LaMg4Sn2 (P4_2/mnm) by DFT-r2SCAN → width of hyperbolic range 0.00 eV, mean interband ε2 from 800 to 2500 nm 33